In5PAs2Sb2 (space group C2/m), +4.5% shear strain between [001] and [010] by PET-MAD-S 1.6 (machine-learned potential) (remark: without LO-TO splitting) => highest zone-center phonon frequency 219 cm-1